Calculated properties

## orthorhombic BiInRb₂ in Cmcm, No. 63
PBEsol results
N(E) within ~0.2 eV of EF: 0.768 states/eV per atom
shear modulus (VRH average): 5.01 GPa
E_Hill: 13.25 GPa
νH: 0.321
isotropic aggregate VP: 1.931 km/s
aggregate shear-wave velocity VS: 0.992 km/s

## tetragonal CuPS₃ in P4₂/mnm, No. 136, P = 4 GPa
r2SCAN+D4 results
remark: without LO-TO splitting
highest Γ-point phonon frequency: 589 1/cm

## 3C-AlN, (001) in-plane biaxial strain of +2%, no out-of-plane cell relaxation
G0W0+BSE results
refractive index at 589 nm including excitonic effects: 2.292
measured: unstrained AlN (phase not stated): refractive index 2.2 (visible light)

## orthorhombic ordered Mg₀.₂Cd₀.₈Te in Imm2, No. 44
r2SCAN results
volume per atom: 35 A^3/atom

## orthorhombic BiScO₄ in Cmmm, No. 65
r2SCAN results
crystal density: 6.779 g/cm³
mean nearest-neighbor separation: 2.095 angstrom
cell parameter a: 6.751 angstrom
unit cell dimension b: 7.005 angstrom
c-axis lattice parameter: 3.293 angstrom
average nearest-neighbor distance at the 6-coordinate Sc site: 2.115 angstrom

## orthorhombic GaIn₅As₄Sb₂ in C222, No. 21
r2SCAN+rVV10 results
volume per atom: 29 A^3/atom

## orthorhombic AgCs₂As in Cmcm, No. 63, under biaxial strain of +4.5% in the (001) plane
r2SCAN+D4 results
volume per atom: 38 A^3/atom

## tetragonal Zn₂SiO₄ in I4̄2m, No. 121
rigid-ion Morse (force field) results
shear modulus (VRH average): 28.71 GPa
E_Hill: 79.37 GPa
elastic modulus C11: 130.7 GPa
elastic modulus C12: 96.76 GPa
elastic modulus C13: 107.0 GPa
elastic modulus C33: 130.9 GPa